[rev-vdW-DF2] CC(CF3)O on the (100) surface of rhodium: smallest bond length between C of the adsorbate and Rh of the surface = 1.98 Å, smallest bond length between O of the adsorbate and Rh of the surface = 2.10 Å, maximum C-C bond length within the adsorbate = 1.53 Å, d(C–O) in the adsorbate = 1.31 Å, d(C–F) in the adsorbate = 1.35 Å